Relaxed structures from a DFT study of the reaction SiH2Cl2* → SiHCl2* + H* on Ni/Si-terminated NiSi(111) precovered with 6.9 Cl per nm²

They can include metastable forms and reference structures, such as a clean host or a free molecule. Learned potentials proposed many of the starting structures, and made any amorphous part.

A slab (Cl8Ni42Si48), relaxed in rev-vdW-DF2 with the first 51 atoms held:
98
Lattice="12.2077 0 0 -3.6401 9.4845 0 0 0 25" pbc="T T F"
Si 10.925 0.632 6
Si 5.643 3.794 6
Si 0.36 6.955 6
Ni 10.224 2.833 6.214
Ni 4.942 5.995 6.214
Ni -0.341 9.156 6.214
Si 5.426 0.475 6.349
Si 0.144 3.637 6.349
Si 7.069 6.798 6.349
Si 1.746 1.488 6.425
Si 8.671 4.65 6.425
Si 3.389 7.811 6.425
Ni 3.874 2.291 6.56
Ni -1.409 5.453 6.56
Ni 5.516 8.614 6.56
Si 8.455 1.331 6.774
Si 3.172 4.492 6.774
Si -2.11 7.654 6.774
Ni 6.365 2.25 7.511
Ni 1.083 5.412 7.511
Ni 8.008 8.573 7.511
Ni -0.119 1.743 7.78
Ni 6.806 4.905 7.78
Ni 1.523 8.066 7.78
Si 9.998 2.662 8.517
Si 4.716 5.824 8.517
Si -0.567 8.985 8.517
Ni 2.372 1.702 8.731
Ni 9.297 4.863 8.731
Ni 4.015 8.025 8.731
Si 6.102 0.357 8.942
Si 4.499 2.505 8.866
Si 0.82 3.518 8.942
Si -0.783 5.667 8.866
Si 7.745 6.68 8.942
Si 6.142 8.828 8.866
Ni 8.229 1.16 9.077
Ni 2.947 4.321 9.077
Ni -2.336 7.483 9.077
Si 0.603 0.2 9.291
Si 7.528 3.361 9.291
Si 2.246 6.522 9.291
Ni 10.721 1.119 10.028
Ni 5.438 4.28 10.028
Ni 0.156 7.441 10.028
Ni 4.236 0.612 10.296
Ni -1.046 3.773 10.296
Ni 5.879 6.934 10.296
Si 2.147 1.531 11.033
Si 9.072 4.692 11.033
Si 3.789 7.854 11.033
Ni 6.724 0.607 11.228
Ni 8.366 6.907 11.187
Ni 1.421 3.75 11.271
Si 8.86 1.38 11.419
Si 5.153 2.406 11.4
Si 3.566 4.553 11.416
Si -0.125 5.559 11.398
Si -1.709 7.69 11.418
Ni 0.394 0.001 11.537
Si 6.803 8.717 11.457
Ni 7.314 3.212 11.583
Ni 2.036 6.371 11.572
Si -0.33 2.213 11.777
Si 6.609 5.411 11.764
Si 1.341 8.569 11.764
Ni -0.844 9.417 12.725
Ni 3.298 2.631 12.831
Ni 9.692 3.112 12.753
Ni -1.997 5.79 12.833
Ni 4.414 6.27 12.783
Ni 4.935 8.951 12.863
Si 8.212 6.694 13.533
Si 6.572 0.342 13.57
Ni 5.729 2.495 13.581
Si 1.271 3.41 13.636
Ni 0.487 5.63 13.559
Ni 7.422 8.883 13.64
Si 0.904 0.292 13.871
Ni 6.444 5.05 13.906
Ni 1.158 8.218 13.92
Ni -0.562 1.938 13.95
Si 7.8 3.139 13.997
Si 2.531 6.345 14.013
Si -0.997 7.414 14.097
Si 9.505 1.098 14.201
Si 4.266 4.262 14.153
Si 4.162 0.985 14.272
Si -1.097 4.179 14.267
Si 5.862 7.319 14.28
Cl 7.593 4.294 15.857
Cl 2.252 7.434 15.912
Cl -1.613 7.546 16.104
Cl 3.821 4.334 16.211
Cl 3.813 1.012 16.314
Cl 9.047 1.174 16.261
Cl -1.22 4.139 16.339
Cl 5.695 7.322 16.345
